When the reaction O-H* + HfCp(NMe2)3 → O-Hf(C5H5)(NMe2)2* + HNMe2 (HfCp(NMe2)3 = (cyclopentadienyl)tris(dimethylamido)hafnium) at a full inhibitor layer of butyltrihydroxysilane (bound by Si(nBu)(OH)3 + OH* → SiC4H11O3* + H2O; 4.2 per nm²) on amorphous HfO2 with 6.7 OH per nm² (1.19 nm² cell, gas at 10 Pa) is calculated with transition-state theory on HSE06-D3(BJ)//r2SCAN+rVV10 (remark: not checked against measurements; from a constrained structure, not a true saddle; one patch of a glass that a learned potential made; the reference layer relaxed to a lower form; with estimated vibrations), the log10 k_fwd (k_fwd in s⁻¹, adsorbed reactant) at 250 °C is -60.4.
When the reaction Ru(tmm)(CO)3 → Ru(tmm)(CO)2* + CO (Ru(tmm)(CO)3 = tricarbonyl(trimethylenemethane)ruthenium) at a full inhibitor layer of trimethoxy(phenyl)silane (bound by SiPh(OMe)3 + H* → SiC8H11O2* + CH4O; 2.1 per nm²), less one molecule per cell, on a-SiO₂ with an OH site density of 4.1 sites/nm² (at a gas pressure of 10 Pa, in a 1.45 nm² simulation cell) is calculated with transition-state theory on rev-vdW-DF2//r2SCAN+rVV10 (remark: not checked against measurements; an unconfirmed saddle; one patch of a glass that a learned potential made; the reference layer relaxed to a lower form; the slab has a lower form; with estimated vibrations), the log10 k_fwd (k_fwd in s⁻¹, adsorbed reactant) at 250 °C is -4.7.
We ran transition-state theory on HSE06-D3(BJ)//r2SCAN+rVV10 on the reaction Ru(dmbd)(CO)3 → Ru(dmbd)(CO)2* + CO (Ru(dmbd)(CO)3 = tricarbonyl(2,3-dimethylbutadiene)ruthenium) at a full inhibitor layer of acetylacetone (enol) (bound by Hacac + NH2* → C5H7O2* + NH3; 3.4 per nm²) on amorphous Si₃N₄ with 4.3×10¹⁴ cm⁻² NH₂ and 4.3×10¹⁴ cm⁻² NH (at a gas pressure of 10 Pa, in a 1.16 nm² simulation cell) (remark: not checked against measurements; a structure isn't fully relaxed; from a constrained structure, not a true saddle; its edge-sharing tetrahedra may be unusually reactive; one patch of a glass that a learned potential made; the slab has a lower form; with estimated vibrations) and found that its log10 k_fwd (k_fwd in s⁻¹, adsorbed reactant) at 250 °C is -62.1.
When the reaction aniline → C6H7N* (in which its C bonds to the surface's O) on Ru(0001) surface covered by a quarter monolayer of oxygen on hcp sites in a (2×2) pattern (at a gas pressure of 10 Pa, in a 1.01 nm² simulation cell) is calculated with transition-state theory on rev-vdW-DF2//r2SCAN+rVV10 (remark: this method missed its lab check on sticking probabilities; with estimated vibrations), the log10 k_fwd (k_fwd in s⁻¹, adsorbed reactant) at 250 °C is 2.6.
We ran transition-state theory on optB88-vdW//r2SCAN+rVV10 on the reaction [C5H7O2]* + Ru(tmm)(CO)3 → [C5H7O2]Ru(tmm)(CO)2* + CO (Ru(tmm)(CO)3 = tricarbonyl(trimethylenemethane)ruthenium) at a full inhibitor layer of acetylacetone (enol) (bound by Hacac → C5H7O2* + ½ H2; 3.4 per nm²) on clean TiN(100) surface (at a gas pressure of 10 Pa, in a 1.78 nm² simulation cell) (remark: not checked against measurements; from a constrained structure, not a true saddle; its electronic state is in doubt; with estimated vibrations) and found that its log10 k_fwd (k_fwd in s⁻¹, adsorbed reactant) at 250 °C is -38.6.
When the reaction Hf(NMe2)4 → Hf(NMe2)3* + NMe2* (Hf(NMe2)4 = tetrakis(dimethylamido)hafnium) at a full inhibitor layer of 3-hexyne (bound by hexyne → C6H9* + ½ H2; 3.4 per nm²) on clean W(110) (at a gas pressure of 10 Pa, in a 1.48 nm² simulation cell) is calculated with transition-state theory on optB88-vdW//r2SCAN+rVV10 (remark: not checked against measurements; from a constrained structure, not a true saddle; with estimated vibrations), the log10 k_fwd (k_fwd in s⁻¹, adsorbed reactant) at 250 °C is -27.7.
We ran transition-state theory on optB88-vdW//r2SCAN+rVV10 on the reaction Ru(dmbd)(CO)3 → Ru(CO)3* + dmbd* (Ru(dmbd)(CO)3 = tricarbonyl(2,3-dimethylbutadiene)ruthenium) at a full inhibitor layer of pyridine (bound by pyridine → C5H4N* + ½ H2; 4.7 per nm²) on clean Cu(111) (at a gas pressure of 10 Pa, in a 1.48 nm² simulation cell) (remark: not checked against measurements; a surface atom is drawn up, over an unknown barrier; from a constrained structure, not a true saddle; with estimated vibrations) and found that its log10 k_fwd (k_fwd in s⁻¹, adsorbed reactant) at 250 °C is -21.5.
We ran transition-state theory on HSE06-D3(BJ)//r2SCAN+rVV10 on the reaction SiMe3(NMe2) → SiMe3* + NMe2* (opening one of the surface's Si-Si bonds; SiMe3(NMe2) = (dimethylamino)trimethylsilane) on Si(100)-(2×1) with two H per dimer, one on each dimer atom (at a gas pressure of 10 Pa, in a 1.18 nm² simulation cell) (remark: r2SCAN+rVV10 missed its lab check on sticking probabilities; with estimated vibrations) and found that its log10 k_fwd (k_fwd in s⁻¹, adsorbed reactant) at 250 °C is -9.9.
When the reaction O-H* + Ru(EtCp)(NC4H4) → O-Ru(NC4H4)* + EtCpH (Ru(EtCp)(NC4H4) = (ethylcyclopentadienyl)(pyrrolyl)ruthenium) on a-WO₃ surface (4.1 OH nm⁻²) representing the native oxide of tungsten (at a gas pressure of 10 Pa, in a 1.46 nm² simulation cell) is calculated with transition-state theory on HSE06-D3(BJ)//r2SCAN+rVV10 (remark: r2SCAN+rVV10 missed its lab check on sticking probabilities; a lower path may exist; one patch of a glass that a learned potential made; with estimated vibrations), the log10 k_fwd (k_fwd in s⁻¹, adsorbed reactant) at 250 °C is -2.6.
We ran transition-state theory on HSE06-D3(BJ)//r2SCAN+rVV10 on the reaction Ru(PhEt)(Et-chd·H)* + H2 → RuH(PhEt)* + Et-chd·H2 on Al₂O₃ (amorphous, 7.2 OH/nm²) with the adsorbate from O-H* + Ru(PhEt)(Et-chd) → O-Ru(PhEt)(Et-chd·H)* (at a gas pressure of 10 Pa, in a 1.11 nm² simulation cell) (remark: not checked against measurements; a higher saddle may lie on the way; a lower path may exist; its electronic state is in doubt; one patch of a glass that a learned potential made; the slab has a lower form; with estimated vibrations) and found that its log10 k_fwd (k_fwd in s⁻¹, adsorbed reactant) at 250 °C is -2.9.
We ran transition-state theory on rev-vdW-DF2//r2SCAN+rVV10 on the reaction N-H* + HfCp(OMe)3 → N-Hf(OMe)3* + CpH (HfCp(OMe)3 = (cyclopentadienyl)trimethoxohafnium) on AlN(0001) slab in which three of every four top aluminum atoms carry NH₂ and the fourth carries NH₃ (at a gas pressure of 10 Pa, in a 1.00 nm² simulation cell) (remark: this method missed its lab check on sticking probabilities; a lower path may exist; the polar slab has an unscreened field; with estimated vibrations) and found that its log10 k_fwd (k_fwd in s⁻¹, adsorbed reactant) at 250 °C is -5.5.
When the reaction Hf(NMe2)4 → Hf(NMe2)3* + NMe2* (Hf(NMe2)4 = tetrakis(dimethylamido)hafnium) at a full inhibitor layer of (dimethylamino)trimethylsilane (bound by SiMe3(NMe2) → SiC5H14N* + ½ H2; 2.0 per nm²), less one molecule per cell, on clean Co(0001) (at a gas pressure of 10 Pa, in a 1.47 nm² simulation cell) is calculated with transition-state theory on optB88-vdW//r2SCAN+rVV10 (remark: not checked against measurements; an unconfirmed saddle; the inhibitors move aside, over an unknown barrier; with estimated vibrations), the log10 k_fwd (k_fwd in s⁻¹, adsorbed reactant) at 250 °C is 11.1, the log10 of the back-reaction rate constant in s⁻¹ at 250 °C is 9.5 and the log₁₀ of the forward reaction rate per surface site (s⁻¹) at 250 °C, back reaction ignored is 4.1.
We ran transition-state theory on HSE06-D3(BJ)//r2SCAN+rVV10 on the reaction Ru(EtCp)(dmpd) → C14H19Ru* + H* (by C-H scission; Ru(EtCp)(dmpd) = (2,4-dimethylpentadienyl)(ethylcyclopentadienyl)ruthenium) on Cu2O(100) with 5.6 bridging OH per nm² (a model of copper's native oxide) (1.43 nm² cell, gas at 10 Pa) (remark: r2SCAN+rVV10 missed its lab check on sticking probabilities; crowded by its periodic images; with estimated vibrations) and found that its log10 k_fwd (k_fwd in s⁻¹, adsorbed reactant) at 250 °C is -3.2.
When the reaction Ru(tmm)(CO)3 → Ru(tmm)(CO)2* + CO (Ru(tmm)(CO)3 = tricarbonyl(trimethylenemethane)ruthenium) at a full inhibitor layer of acetylacetone (enol) (bound by Hacac + OH* → C5H7O2* + H2O; 2.8 per nm²) on model of the native oxide film on cobalt, wurtzite CoO(0001) with bridging OH at a surface density of 5.7 nm⁻² (at a gas pressure of 10 Pa, in a 1.40 nm² simulation cell) is calculated with transition-state theory on rev-vdW-DF2//r2SCAN+rVV10 (remark: not checked against measurements; a higher saddle may lie on the way; this method nearly closes the oxide's gap; with estimated vibrations), the log10 k_fwd (k_fwd in s⁻¹, adsorbed reactant) at 250 °C is -13.2.
When the reaction Ge-H* + Si2H6 → Ge-SiH2(SiH3)* + H2 on Si0.5Ge0.5(100)-(2×1), with one H on each dimer atom (1.22 nm² cell, gas at 10 Pa) is calculated with transition-state theory on rev-vdW-DF2//r2SCAN+rVV10 (remark: this method missed its lab check on sticking probabilities; one random arrangement of the alloy), the log10 k_fwd (k_fwd in s⁻¹, adsorbed reactant) at 250 °C is -4.6.
When the reaction Ru(tmm)(CO)3 → Ru(tmm)(CO)2* + CO (Ru(tmm)(CO)3 = tricarbonyl(trimethylenemethane)ruthenium) at a full inhibitor layer of acetylacetone (enol) (bound by Hacac + OH* → C5H7O2* + H2O; 2.0 per nm²) on amorphous TiO2 with 4.1 OH per nm² (1.46 nm² cell, gas at 10 Pa) is calculated with transition-state theory on optB88-vdW//r2SCAN+rVV10 (remark: not checked against measurements; an unconfirmed saddle; one patch of a glass that a learned potential made; with estimated vibrations), the log10 k_fwd (k_fwd in s⁻¹, adsorbed reactant) at 250 °C is -6.3.